Simulation summary

Q: What does r2SCAN give for DyNi4Cd (space group F-43m)?
A: The G is 69 GPa and the Young's modulus is 179 GPa.

Task: estimate the HSE06 result for magnesium orthostannate (Mg2SnO4) (space group Cmmm).
Answer: computed band gap 4.8 eV

Task: estimate the HSE06 result for Mg5Al6O14 (space group Pmma).
Answer: computed smallest direct gap 5.97 eV

Q: What does r2SCAN give for Zr2MoTc3 (space group P63/mmc)?
A: The net magnetic moment μ is 0.0 μB/atom.